{"compound": "intermetallic V2CrGa", "space_group": "Ama2, #40", "method": "DFT (r2SCAN)", "normalized volume derivative of the magnetic moment, (V/M)(dM/dV)": 2.07, "bulk modulus [GPa]": 116}
{"compound": "SrCaAg4In2", "space_group": "R-3m", "method": "DFT (r2SCAN)", "atomic volume [Å3/atom]": 24.1}
{"compound": "strontium calcium tungsten nitride Sr2CaWN4", "space_group": "Pmn21, #31", "method": "hybrid DFT (HSE06)", "calculated minimum direct band gap [eV]": 3.28, "calculated fundamental gap including spin–orbit effects [eV]": 3.12, "calculated direct gap Eg,dir with spin-orbit coupling included [eV]": 3.28}
{"compound": "intermetallic La5PtAg2", "space_group": "Pbam, #55", "method": "DFT (r2SCAN)", "optical reflectivity R at 450 nm [%]": 48, "optical reflectivity R at 550 nm [%]": 61, "optical reflectivity R at 633 nm [%]": 63, "optical reflectivity R at 650 nm [%]": 64}